First-principles data

Calculations on a (010)-oriented monoclinic PtNiGe2 surface (P2_1/m) (slab thickness = 5.4 Å) with PBEsol yield an average DOS within approximately ±0.2 eV of the Fermi level of 0.523 states/eV per atom. With optB88-vdW, we obtain for SnBiSbTe4 (R3m) a C13 of 21.22 GPa, a C33 of 37.61 GPa, a C44 of 25.14 GPa and a Poisson's ratio νH in the Hill approximation of 0.241. Calculations on the point defect Sc_Y× (site 2 of 2) in rhombohedral LaY2ScO6 (R3) (pure-element reservoirs, 40-atom supercell) with PET-MAD-S 1.6 (machine-learned potential) yield an E_f of -0.16 eV. Calculations on a sheet of TaSSe (P63mc) (2 layers) with PBE+D3(BJ) yield an energy of cleavage of 0.61 J/m^2. Calculations on a 2D sheet of rhombohedral SnSb2Te4 (R-3m) (thickness 1 layer) with HSE06 yield an EA of 4.23 eV. Calculations on the (111) surface of vacancy-ordered double perovskite Rb2PdCl6 (Fm-3m) (5.7 Å film) with PBEsol yield an average distance from each atom to its closest neighbor of 2.546 angstrom, a vertical distance between the film's topmost and bottommost nuclei of 2.688 angstrom and a separation of the closest pair of atoms of 2.321 angstrom. Calculations on a (110)-oriented rutile WO2 surface (P4_2/mnm) (slab thickness = 10.5 Å) with PBEsol yield an average DOS within approximately ±0.2 eV of the Fermi level of 0.352 states/eV per atom. With r²SCAN+rVV10, we obtain for a (001)-oriented cubic CdO surface (Fm-3m) (slab thickness = 14.1 Å) an ionization potential of 5.00 eV.